DFT results

AlBN2 (010) (Pc), 5.6 Å thick layer
functional: DFT-HSE06
surface energy σ: 2.35 J/m2

MoCu4 (I4/mmm), (110) surface, 3.6 Å film
functional: DFT-PBEsol
surface energy σ: 2.01 J/m2